Simulation summary

1. amorphous InGaZnO4, Zn atom (bonded to 4 O; 2.40 Å from the defect) at interstitial H (charge -1; as a hydroxyl; nearest metals Zn at 2.4 Å, Zn at 2.4 Å, Zn at 2.5 Å, In at 2.7 Å and Ga at 2.8 Å): HSE06 on r2SCAN geometries (remark: such values missed their lab check; a learned potential made the glass; metals trap two of the electrons, and in HSE06 such forms are almost never as stable as charge +1; includes a lasting rearrangement of the glass) C_Q(⁶⁷Zn) -30.1 MHz